NbWAl₂Rh₂ (#44) was studied in hybrid DFT (HSE06), where its calculated band gap equals 0.0 eV.
Within hybrid DFT (HSE06), thorium oxyfluoride (ThOF₂) (#59) is found to have a calculated band gap of 6.5 eV.